Calculated properties

HSE06 hybrid DFT gives the Nb-Pd compound Nb<sub>4</sub>Pd [No. 69] a density of states within about 0.2 eV of the Fermi level of 0.875 states/eV per atom.